Calculated properties

monoclinic HfO2 with a fluorinated (001) face carrying bridging fluorine at an areal density of 7.6 nm⁻², F atom (bonded to C; F-C 1.31 Å; one of 2 alike) of intact adsorbed hexafluoroacetylacetone (enol), coverage 0.95 per nm² by HSE06 ΔSCF on r2SCAN+rVV10 geometries (remark: its lab check passed, but had no case like this; one of several forms of this termination; the surface is metastable, as it has a lower form; at best metastable, as a reacted form is lower) => EB(F 1s) (adsorbate-free surface E_vac = 0, calibrated to one experimental line) 694.34 eV
vanadium mononitride [P-6m2], aluminum diffusion by exchange with a vacancy, starting from Al on N's site and a vacancy of N, whose lowest pair has Al moved to V's site by RPBE on r2SCAN geometries (remark: not checked against measurements; a structure wasn't relaxed in its final electronic state; the host rearranges differently round the pair and the lone vacancy) => binding energy of the solute–vacancy pair (positive values mean binding) 0.62 eV
the reaction RhO(hfac)* → RhO* + hfac* on Rh(100), hfac: hexafluoroacetylacetonate by harmonic transition-state theory on RPBE//rev-vdW-DF2 (remark: an earlier saddle may be higher) => log₁₀ of the forward rate constant kf (s⁻¹) at 200 °C 7.4, log₁₀ of the forward rate constant kf (s⁻¹) at 300 °C 8.3, log₁₀ of the forward rate constant kf (s⁻¹) at 400 °C 9.0, lg(k_rev/s⁻¹) at 300 °C, site-normalised, unit coverages 8.4
Ge4SeS3 [P-1], rhodium-for-germanium substitution (Rh(Ge)), an ordered alloy, on the 2i site with 2 S + 1 Se neighbours at a mean 2.48 Å by HSE (remark: a lower state may be missing; less sure for a partly filled d or f shell) => transition level ε(+/0) measured from the VBM 0.38 eV, transition level ε(+/0) measured down from the CBM 1.26 eV, transition level ε(0/−) measured from the VBM 0.82 eV, transition level ε(0/−) measured down from the CBM 0.82 eV
non-crystalline SiO2 with 4.1 F atoms per square nanometre, ligand transfer F* + SiHCl(CH3)2 → H* + SiFCl(CH3)2, which hands H to a top Si atom (originally bonded to 3 O and 1 F), 1.45 nm² cell by RPBE//r2SCAN+rVV10 (remark: r2SCAN+rVV10 missed its lab check on barriers; one patch of a glass that a learned potential made; the surface is metastable, as it has a lower form) => activation energy from the adsorbed state 1.65 eV, TS energy relative to separated reactants 1.95 eV, reverse barrier height referenced to the adsorbed products 1.37 eV, overall activation barrier including product desorption (maximum energy increase from any state to a subsequent one) 1.95 eV
β-Si3N4 (10-10) facet taken from the bare state to a loading of 0.8 adsorbed HBr per nm², 1.32 nm² cell by HSE06//r2SCAN+rVV10 (remark: a rebuilt layer, which a real surface needn't reach) => modification-induced vacuum level shift, measured against the potential deep inside the slab -0.17 eV
α-quartz germania, arsenic-for-oxygen substitution (As(O)), in the growth that favours it most, with chemical potentials relative to the elements of -0.07 eV for As and -2.62 eV for O by r2SCAN with HSE06 band edges (remark: an unsure finite-size correction; not checked against measurements) => charge-state +6 formation energy (EF at the VB maximum) -7.62 eV
w-aluminum nitride, zirconium-for-aluminum substitution paired with a titanium-for-aluminum substitution (Zr(Al)–Ti(Al)), charge -1, spin 1/2, about Cs symmetry, nucleus: Zr with 5 N at 2.09 to 2.59 Å, part of the defect and with the most spin by PBEsol on HSE06 geometries (remark: hardly checked against measurements for such a metal; the ground state is unsure; the orbital term is left out, and may be large; the isotropic part lacks core polarization) => anisotropic component (A∥ − A_iso)/2 of the ⁹¹Zr hyperfine tensor 7.91 MHz
Ru(C6H6)(tmm) adsorbed on Ru(0001) precovered with 7.5 NH per nm², 1.59 nm² cell, tmm: trimethylenemethane by rev-vdW-DF2 (remark: this method missed its lab check on clean surfaces; the layer has a lower arrangement that the search missed) => binding energy to the surface (negative if bound) -0.89 eV, change in adsorption energy relative to the clean surface (positive = weaker binding) 0.85 eV
shorted thin-film capacitor of wurtzite-structured Al0.67Sc0.33N(0001) with Ti-terminated TiN(111) as top and bottom electrodes, 8 cation planes thick, ordered alloy with zigzag chains of the rarer cation, rock-salt TiN strained to fit the film, abrupt single-domain model, with Nb in place of the metal of the electrode's first plane at its top interface, polarized toward the top interface by LDA on r2SCAN+rVV10 geometries (remark: not checked against measurements; the electrode is strained by up to 5.6%) => internal electric field along the film normal (positive along the polarization) 4.8 MV/cm
amorphous phase of In-Ga-Zn-O with 4:1:1 cation stoichiometry, O atom (bonded to 2 Ga and 1 Zn; 3.42 Å from the defect) at an O vacancy holding one H (charge +1; as H on metal; the missing O was bonded to 2 In, 1 Ga and 1 Zn; nearest metals Ga at 1.6 Å, Zn at 2.1 Å, In at 2.4 Å, In at 2.5 Å and Ga at 3.2 Å) by HSE06 on r2SCAN geometries (remark: such values missed their lab check; a learned potential made the glass) => ¹⁷O C_Q 5.44 MHz
8-formula-unit perovskite BaZrO3 cell containing 1 Ca in place of Zr and 1 vacant O site, lowest arrangement found, stress-free, space group Pm, pseudocubic axes a ≤ b ≤ c by r2SCAN+rVV10 (remark: not checked against measurements) => unit cell parameter a 4.192 Å, b lattice parameter 4.212 Å, cell parameter along the c axis 4.221 Å, unit-cell volume per formula unit (V/Z) 74.54 Å^3, mean metal–anion–metal bridging angle between octahedra 171.6 °, largest deviation of α, β or γ from 90° 0.1 °
Al(CH3)3 on the Al-terminated RuAl(100) surface with a precoverage of 2.5 EtCp per nm², 1.61 nm² cell by RPBE//rev-vdW-DF2 (remark: the same calculation in rev-vdW-DF2 missed its lab check on clean surfaces) => binding energy to the surface (negative if bound) 0.31 eV
reactant complex of the gas-phase ligand exchange Co(tmeda)Cl2 + Zn(C2H5)2 → Co(tmeda)(C2H5)Cl + Zn(C2H5)Cl, quartet; tmeda: tetramethylethylenediamine by r2SCAN-D4//ωB97X-D3(BJ) (remark: not checked against measurements) => relative enthalpy at 298 K (vs. separated reactants) -47.5 kJ/mol
additional C atom in a-Ta50N32O18, mean over cells, without zero-point energy by PBEsol on rescaled r2SCAN geometries (remark: not checked against measurements; a most stable site has a host atom moved to another place, and a lower one may have been missed; a cell of the glass isn't fully settled; a learned potential made the glass) => solution energy at the most stable site per atom, relative to diamond -0.97 eV
surface reaction SiH2Cl2_ad → SiHCl2_ad + H_ad on Si-terminated NbSi2(10-12) in the presence of 6.5 coadsorbed Br per nm², 1.53 nm² cell by optB88-vdW//rev-vdW-DF2 (remark: the same calculation in rev-vdW-DF2 missed its lab check on clean surfaces' barriers; the surface itself rearranges; the layer rearranges into a higher form than its reference, and a lower one may exist; it binds differently on the clean surface) => difference in gas-referenced transition-state energy between the covered and clean surfaces (covered − clean) 1.64 eV